Simulation summary

Crystal	Space group	System	Theory	Remark	Result	observed
Sr2Fe2AsO3	P4/nmm	-	DFT-r2SCAN	-	net magnetic moment μ 0.00 μB/atom	-
tetragonal tungsten bronze K<sub>2</sub>TbNb<sub>5</sub>O<sub>15</sub>	-	-	DFT-HSE06	4f levels left out	calculated smallest direct band-gap energy E<sub>g</sub>,dir 3.71 eV	-
orthorhombic BaNi<sub>2</sub>Cu<sub>2</sub>Au<sub>2</sub>ZnSn<sub>2</sub>	Imm2, No. 44	-	DFT-r2SCAN	-	net magnetic moment μ 0.00 μB/atom	-
tetragonal CuGaSi<sub>2</sub>N<sub>4</sub>	I-4, No. 82	-	DFT-r2SCAN	-	heat of formation -0.82 eV/atom	-
hexagonal FeZnP<sub>2</sub> (10-12)	P6<sub>3</sub>/mmc, No. 194	-	DFT-r2SCAN	-	work function 4.71 eV	-
perovskite LaTiO<sub>3</sub>	Pnma, No. 62	transition: Néel	HSE06 fit to orders	-	mean-field Néel temperature T_N from HSE06 energy mapping 47 K; Curie–Weiss temperature Θ<sub>CW</sub> from a spin-model fit to HSE06 energies of magnetic orders -35 K; HSE06 spin-wave bandwidth from exchange constants fitted to magnetic orderings 27 meV; spin-wave velocity v<sub>sw</sub> from exchange constants fitted to magnetic orders in HSE06 13.9 km/s	-
monoclinic Ge<sub>3</sub>O<sub>5</sub>	P2<sub>1</sub>/c, No. 14	-	DFT-r2SCAN	-	ρ 5.66 g/cm^3; ΔE vs. competing phases 33 meV per atom; energy of cohesion 4.90 eV/atom	-
BaZn3	R-3m	no spin	DFT-r2SCAN	-	heat of formation -0.23 eV/atom	-
monoclinic C<sub>10</sub>N<sub>2</sub>SeF<sub>6</sub>	P2<sub>1</sub>, No. 4	-	r2SCAN+D4	-	heat of formation -0.47 eV/atom	-
orthorhombic CuBS<sub>2</sub> (100)	Pna2<sub>1</sub>, No. 33	-	DFT-r2SCAN	-	γ<sub>surf</sub> 0.35 J/m^2	-
half-Heusler YNiSb	-	-	derived from the RPA on a second structure type (on r2SCAN's orbitals)	-	unsigned energy difference vs. the ZrBeSi-type structure (RPA) 95 meV per atom	-
Ba2Al2Se5	Aea2	-	DFT-r2SCAN	-	volume per atom 31.0 Å³ per atom	-
hexagonal Al<sub>5</sub>C<sub>3</sub>N	P6<sub>3</sub>mc, No. 186	-	diffusion Monte Carlo on cohesion (with LDA's fixed nodes, against r2SCAN)	-	DMC correction to the cohesive energy -0.02 eV/atom	-
Zr3Mn2Rh8Ga4Sn	P3m1	-	DFT-r2SCAN	-	site magnetic moment (max.) 3.93 Bohr magnetons; volume magnetization μ<sub>0M</sub> 0.01 T; absolute value of the spin polarization at E<sub>F</sub> 27 %; energy of the lowest non-ferromagnetic order relative to the ferromagnetic state -102 meV per magnetic atom	-
monoclinic AgCuAl<sub>2</sub>S<sub>4</sub> (101)	Pc, No. 7	-	DFT-r2SCAN	-	γ<sub>surf</sub> 0.56 J/m^2	-
B2O2S	I41/amd	-	r2SCAN+rVV10	-	heat of formation -1.75 eV/atom	-
MgNiBO4	Pnma	-	r2SCAN+U	-	incompressibility 167 GPa	-
Co6NiPt	Fm-3m	-	DFT-r2SCAN	-	ρ 10.94 g/cm^3; ΔE vs. competing phases 49 meV per atom; energy of cohesion 4.86 eV/atom; DOS at E<sub>F</sub> 0.69 per eV per atom	-
monoclinic VAg<sub>2</sub>As<sub>2</sub>	C2/m, No. 12	-	r2SCAN+rVV10	-	ρ 8.19 g/cm^3; ΔE vs. competing phases 140 meV per atom; energy of cohesion 3.62 eV/atom; DOS at E<sub>F</sub> 0.29 per eV per atom	-
tetragonal Cu<sub>2</sub>ZrO<sub>3</sub>	I4/mmm, No. 139	-	DFT-r2SCAN	-	volume per atom 13.4 Å³ per atom	-
rhombohedral Mo<sub>4</sub>Sb<sub>2</sub>Te<sub>11</sub>	R3, No. 146	-	optB86b-vdW	-	net magnetic moment μ 0.00 μB/atom	-
hexagonal SrCO<sub>3</sub>	P6<sub>3</sub>/m, No. 176	-	DFT-r2SCAN	-	ρ 3.03 g/cm^3; ΔE vs. competing phases 150 meV per atom; energy of cohesion 5.90 eV/atom	SrCO3 (strontianite, Pnma): density = 3.7 g/cm³
tetragonal Li<sub>2</sub>Mg<sub>9</sub>Ni<sub>4</sub>HfO<sub>16</sub>	I4/mmm, No. 139	-	DFT-r2SCAN	-	volume per atom 9.3 Å³ per atom	-
antiperovskite Mn<sub>3</sub>InN	Pm-3m, No. 221	-	DFT-r2SCAN	-	volume per atom 13.8 Å³ per atom	-
MgRu2Te5	Pmn21	-	r2SCAN+rVV10	-	heat of formation -0.46 eV/atom	-
ZnAl2S4	Fd-3m	(111) surface	DFT-r2SCAN	-	γ<sub>surf</sub> 0.72 J/m^2	-
Be13Si3B6C2	P-4m2	(118) surface	DFT-r2SCAN	-	γ<sub>surf</sub> 1.80 J/m^2	-
orthorhombic BaB<sub>4</sub>O<sub>7</sub> (010)	Pmn2<sub>1</sub>, No. 31	-	DFT-r2SCAN	-	ionization potential 6.11 eV	-
rhombohedral HfCo<sub>3</sub> (10-17)	R-3m, No. 166	-	DFT-r2SCAN	-	γ<sub>surf</sub> 2.52 J/m^2	-
rhombohedral Hf<sub>5</sub>Fe<sub>2</sub>Cu	R-3m, No. 166	-	DFT-r2SCAN	the magnetic order is undecided	site magnetic moment (max.) 1.99 Bohr magnetons; volume magnetization μ<sub>0M</sub> 0.17 T; absolute value of the spin polarization at E<sub>F</sub> 42 %; energy of the lowest non-ferromagnetic order relative to the ferromagnetic state 3 meV per magnetic atom	-
ZrTiO4	P2/c	-	AFQMC on cohesion (with the RPA's size correction)	-	cohesive energy from auxiliary-field quantum Monte Carlo 7.16 eV/atom; relative correlation contribution to the cohesive energy 37 %	-
monoclinic Cu<sub>3</sub>IrO<sub>5</sub>	P2<sub>1</sub>/c, No. 14	-	DFT-r2SCAN	-	site magnetic moment (max.) 0.57 Bohr magnetons; volume magnetization μ<sub>0M</sub> 0.00 T; energy of the lowest non-ferromagnetic order relative to the ferromagnetic state -42 meV per magnetic atom	-